Compound; Symmetry; Method; Bulk elastic modulus [GPa]
Cu3Pt2Co3; P-4m2; MACE-MPA-0 (machine-learned potential); 173